Simulation summary

formula, space group, method, effective mass of holes at an angle of 10° to [11̄0] [m₀]
FeSn₂F₆, P1̄, r2SCAN+U+rVV10, 43